DFT results

Li2GeTeO6 in No. 146
functional: r2SCAN
V/N: 9 Å^3/atom

LuCd2TaO6 in No. 146
functional: r²SCANh
energy above the convex hull of competing phases: 27 meV/atom

Pa3ZrS4 in No. 221, wavelength: 633, thickness: 10
functional: r2SCAN
smallest principal plasma frequency ħω_p: 2.85 eV
photon-energy span of the optically clear window above the lowest-lying plasmon mode: 0.00 eV
spectral reflectance at 633 nm: 52 %
localised surface plasmon Q factor (−ε1/ε2) for 633 nm light: 0.21
CIE 1976 lightness (L*): 71
redness (a*): 13

Ta2Co3Si4 in Cmce
functional: r2SCAN
V/N: 12 Å^3/atom

K6MgBi3 in No. 194
functional: PBEsol
V/N: 40 Å^3/atom

RbCdHfTaO6 in P21/m
functional: r2SCAN
formation energy from the elements: -2.8 eV per atom

beryllium tetrafluoroborate in No. 130
functional: HSE06
theoretical minimum direct energy gap: 10.85 eV

lithium tetrafluoroaluminate in No. 14
functional: HSE06
net spin moment: 0.0 μ_B/atom

Sn4Ta2O9 in No. 156
functional: r²SCAN+rVV10
net spin moment: 0.0 μ_B/atom

Na2Mn(CO3)2 in No. 166
functional: r²SCAN+U
theoretical density: 2.97 g/cc
energy above the convex hull of competing phases: 25 meV/atom

Yb2Al3Si3 in Amm2
functional: r2SCAN
net spin moment: 0.0 μ_B/atom

Ag2Ga3Cl13 in P1
functional: r²SCAN+rVV10
largest site-resolved magnetic moment: 0.37 μB
saturation magnetization: 0.00 T
FM stabilisation energy against the most favourable competing order: -2 meV per magnetic atom

Sr2CrF6 in No. 71
functional: r²SCAN+U
theoretical density: 4.30 g/cc
energy above the convex hull of competing phases: 116 meV/atom

LiBe(CO3)F in No. 9
functional: HSE06
V/N: 12 Å^3/atom

U2CN in I41/amd
functional: PBE
largest site-resolved magnetic moment: 0.73 μB
saturation magnetization: 0.00 T
absolute value of the spin polarization at EF: 0.0 %
FM stabilisation energy against the most favourable competing order: -2 meV per magnetic atom

KPt2InS6 in No. 12
functional: HSE06
theoretical electronic band gap: 2.7 eV

LaOsI in P-3m1, compare: mixture
functional: PBEsol
V_PBEsol: 31.41 Å^3/atom
E_form at the PBEsol level: -0.735 eV per atom

Y(CO3)(OH)·H2O in No. 4, gap: HSE06
functional: the Bethe-Salpeter equation (on r²SCAN's bands)
lowest singlet exciton binding energy from the Bethe–Salpeter equation: 2.527 eV
first bright exciton energy above S1: 1327 meV
exciton singlet–triplet splitting: 279.8 meV

MnFe3B in No. 57
functional: r2SCAN
net spin moment: 2.1 μ_B/atom

double perovskite cesium sodium indium chloride
functional: r²SCAN+rVV10
net spin moment: 0.0 μ_B/atom

Li2CrH4 in No. 139
functional: r2SCAN
V/N: 10 Å^3/atom

Ca2Fe3O8 in C2, element: Fe
functional: r2SCAN
range of ⁵⁷Fe Mössbauer isomer shifts across sites: 0.63 mm/s
QS of ⁵⁷Fe: 0.73 mm/s

Zr6CuPb in No. 225
functional: r2SCAN
net spin moment: 0.0 μ_B/atom

BaWON2 in No. 36
functional: r2SCAN
V/N: 16 Å^3/atom